* LiWO3 [R-3c]: PBE V/N 10.7 Å³ per atom
* rutile SnO2 [P42/mnm]: r²SCAN lowest q = 0 optical phonon frequency ν_opt (minus sign if imaginary) 119.4 cm⁻¹
* ScCu2 [I4/mmm]: LDA electronic DOS in a window of about ±0.2 eV centered on the Fermi energy 0.362 states/eV per atom, mean carrier speed at the Fermi energy 5.176 10⁵ m/s
* Sc2Al5BN8 [P3m1]: SevenNet-0 (machine-learned potential) V/N 11.0 Å³ per atom
* ordered In0.5Al0.5Sb [P-4m2]: MACE-MPA-0+D3(BJ) (machine-learned potential) shear modulus (VRH average) 20.35 GPa, VRH-averaged elastic modulus E 53.96 GPa, C11 85.51 GPa, C12 25.85 GPa, C13 43.72 GPa, C33 66.96 GPa
* GaAlO3 [R3c], +1% equibiaxial strain in (0001): LDA V/N 9.0 Å³ per atom
* AlRhCo2 [P2/m], in the unit cell of IrRhCo2: PBEsol electronic DOS in a window of about ±0.2 eV centered on the Fermi energy 1.303 states/eV per atom, degree of spin polarisation around EF -60.10 %, maximum local spin moment 1.570 Bohr magnetons
* Zr2CN [R-3m], -1% biaxial strain in the (0001) plane: PBEsol cell length a 3.231 Å, lattice parameter c 16.10 Å, volumetric mass density 7.134 g/cm3, mean nearest-neighbour distance 2.295 Å, min. N–1NN distance 2.305 Å, d_max from N to its first coordination shell 2.305 Å
* vanadium disulfide [P6_3mc]: rev-vdW-DF2 V/N 16.9 Å³ per atom
* tungsten trisulfide [Imma]: PET-OMAD-S (machine-learned potential) V/N 18.9 Å³ per atom
* zinc-blende GaAs [F-43m], -3% biaxial strain in the (001) plane: PBEsol mh* (harmonic average over directions) 0.075 m_e, strain energy 15.62 meV per atom, mean in-plane stress (negative in compression) -3.739 GPa [lab value: unstrained GaAs (F-43m): hole mass 0.48 m_e (density-of-states)]
* Ba2TiZrO6 [Fm-3m]: SevenNet-l3i5 (machine-learned potential) V/N 14.2 Å³ per atom
* ordered W0.5Mo0.5O3 [Pmma], +2% equibiaxial strain in (100): PBE d_max from O to its first coordination shell 1.948 Å, relative change in the (100) interplanar spacing -0.233 %
* ordered Mg0.25Zn0.75O [Cm], (001)-plane biaxial strain: +4.5%, cell clamped out of plane: PBE mh* (harmonic average over directions) 0.564 m_e, strain energy 39.05 meV per atom, mean in-plane stress (negative in compression) 10.52 GPa
* ordered Zr0.5Ti0.5O2 [P2_1/m], 5 GPa: PBEsol CBM effective mass 1.05 m_e
* Co2CuAg [P3m1]: PBE V/N 13.0 Å³ per atom
* Ni3Au3Sn2 [Pm], (001)-plane biaxial strain: +1%, cell clamped out of plane: PBEsol strain energy 2.905 meV per atom, mean in-plane stress (negative in compression) 3.066 GPa
* fluorite-type cobalt disilicide [Fm-3m]: LDA lowest q = 0 optical phonon frequency ν_opt (minus sign if imaginary) 345.3 cm⁻¹
* ReFeAs [P-62m]: PBE electronic DOS in a window of about ±0.2 eV centered on the Fermi energy 0.695 states/eV per atom, degree of spin polarisation around EF 25.21 %, maximum local spin moment 0.368 Bohr magnetons
* CdZn7S6Te2 [P3m1]: Stillinger-Weber (force field) C44 28.09 GPa
* Na2CoNiO4 [P-3m1]: rSCAN electronic DOS in a window of about ±0.2 eV centered on the Fermi energy 0.880 states/eV per atom, degree of spin polarisation around EF 9.42 %, maximum local spin moment 2.585 Bohr magnetons
* LaYAl2O6 [I-42m], [001] axis strained uniaxially by -4.5%: r²SCAN CBM effective mass 0.63 m_e
* L12 trinickel silicide: r²SCAN (remark: doubtful) electronic DOS in a window of about ±0.2 eV centered on the Fermi energy 0.463 states/eV per atom
* GeBi2STe3, 2D form: LDA (remark: doubtful) ionization potential 5.49 eV